According to PBEsol, Nb2MnIr2NiAl2 (P-4m2) has a density of states within about 0.2 eV of the Fermi level of 0.579 states/eV per atom.